monoclinic Bi₅Ca₂Sr₅ (space group C2/m) | r2SCAN+rVV10 | mean Bader basin volume (Sr): 23.6 Å³ | mean Bader basin volume (Ca): 17.7 Å³ | mean Bader basin volume (Bi): 64.6 Å³
TaV2Mo3 (space group P4/mmm) | r2SCAN meta-GGA | mean Bader basin volume (Ta): 15.1 Å³ | mean Bader basin volume (V): 11.0 Å³ | mean Bader basin volume (Mo): 17.9 Å³
cubic CuNiTiZn (space group F-43m) | r2SCAN meta-GGA | mean Bader basin volume (Ti): 9.8 Å³ | mean Bader basin volume (Ni): 14.5 Å³ | mean Bader basin volume (Cu): 13.7 Å³ | mean Bader basin volume (Zn): 12.7 Å³
orthorhombic Mo₃NaO₁₀Rb (space group Pnma) | r2SCAN meta-GGA | mean Bader basin volume (Rb): 27.7 Å³ | mean Bader basin volume (Na): 8.4 Å³ | mean Bader basin volume (Mo): 9.2 Å³ | mean Bader basin volume (O): 15.9 Å³
wurtzite HgSe (space group P63mc) | r2SCAN+rVV10 | mean Bader basin volume (Hg): 27.3 Å³ | mean Bader basin volume (Se): 30.8 Å³
Pd3Ag (space group Pmm2) | r2SCAN meta-GGA | mean Bader basin volume (Pd): 15.7 Å³ | mean Bader basin volume (Ag): 15.0 Å³
orthorhombic LaMg₅Rh₂ (space group Immm) | r2SCAN meta-GGA | mean Bader basin volume (La): 24.8 Å³ | mean Bader basin volume (Mg): 9.8 Å³ | mean Bader basin volume (Rh): 47.6 Å³
WO3 (space group Pm-3m) | r2SCAN meta-GGA | mean Bader basin volume (W): 8.6 Å³ | mean Bader basin volume (O): 14.7 Å³
FrCu3O2 (space group P-3m1) | r2SCAN meta-GGA | mean Bader basin volume (Fr): 43.1 Å³ | mean Bader basin volume (Cu): 18.6 Å³ | mean Bader basin volume (O): 15.7 Å³
orthorhombic BiCr₂GeO₈ (space group Cmmm) | r2SCAN+U | mean Bader basin volume (Bi): 12.2 Å³ | mean Bader basin volume (Cr): 7.4 Å³ | mean Bader basin volume (Ge): 6.1 Å³ | mean Bader basin volume (O): 11.7 Å³
orthorhombic LaMnSi₂ (space group Cmcm) | r2SCAN meta-GGA | mean Bader basin volume (La): 21.7 Å³ | mean Bader basin volume (Mn): 14.3 Å³ | mean Bader basin volume (Si): 21.2 Å³
ScVGe (space group I4/mmm) | r2SCAN meta-GGA | mean Bader basin volume (Sc): 11.8 Å³ | mean Bader basin volume (V): 14.1 Å³ | mean Bader basin volume (Ge): 27.3 Å³
orthorhombic AlS₅SbSr₂ (space group Cmc2₁) | r2SCAN meta-GGA | mean Bader basin volume (Sr): 18.7 Å³ | mean Bader basin volume (Al): 5.3 Å³ | mean Bader basin volume (Sb): 21.3 Å³ | mean Bader basin volume (S): 30.7 Å³
rhombohedral Ag₁₂Ca₂Ga₅ (space group R-3m) | r2SCAN meta-GGA | mean Bader basin volume (Ca): 15.1 Å³ | mean Bader basin volume (Ag): 20.3 Å³ | mean Bader basin volume (Ga): 16.8 Å³
trigonal CuIr₂Mg₆ (space group P-3m1) | r2SCAN meta-GGA | mean Bader basin volume (Mg): 6.2 Å³ | mean Bader basin volume (Ir): 44.9 Å³ | mean Bader basin volume (Cu): 21.3 Å³
monoclinic BBiCo₂O₁₀P₂ (space group P2₁/m) | r2SCAN+U | mean Bader basin volume (Bi): 19.3 Å³ | mean Bader basin volume (Co): 9.6 Å³ | mean Bader basin volume (B): 1.2 Å³ | mean Bader basin volume (P): 2.7 Å³ | mean Bader basin volume (O): 13.0 Å³